DFT results

The reaction O-Hf(C5H5)2Cl* + H2O → O-Hf(C5H5)2(OH)* + HCl (co-reactant's ligand exchange; following O-H* + HfCp2Cl2 → O-Hf(C5H5)2Cl* + HCl; the grafted Hf is bonded to one O of the surface) on hydroxylated α-cristobalite SiO<sub>2</sub>(101) with 4.9 single silanols per nm² (1.63 nm² simulation cell) was studied in transition-state theory on RPBE//r²SCAN+rVV10 (remark: r2SCAN+rVV10 missed its lab check on barriers; a higher saddle may lie on the way; the products lie above the transition state), where its lg(k/s⁻¹), adsorbed state → TS, at 300 °C equals 4.2 and its lg(k/s⁻¹), adsorbed state → TS, at 400 °C equals 5.5. The reaction BH* → B* + H* (decomposition of an adsorbed fragment; the group's H moves to a surface Si atom that is two bonds from its site) bridging the two atoms of one dimer (Si and Si) on otherwise clean Si(001)-2×1 (2.36 nm² cell) was studied in transition-state theory on r²SCAN+rVV10 (remark: this method missed its lab check on barriers), where its log10 of the rate constant in s⁻¹ at 400 °C equals 0.7, its log10 of the rate constant in s⁻¹ at 600 °C equals 3.5, its log10 of the rate constant in s⁻¹ at 800 °C equals 5.3 and its log10 of the rate constant in s⁻¹ at 1000 °C equals 6.5. The reaction Si2H6(g) → Si2H5* + H* (dissociative adsorption; Si2H5 goes to the Ge atom and H to the Si atom) at the two atoms of one dimer (bare Si and bare Ge) on otherwise H-covered Si(001)-2×1 (2.36 nm² cell) was studied in transition-state theory on r²SCAN+rVV10 (remark: this method missed its lab check on barriers), where its lg(k/s⁻¹), adsorbed state → TS, at 800 °C equals 11.3 and its lg(k/s⁻¹), adsorbed state → TS, at 1000 °C equals 11.5.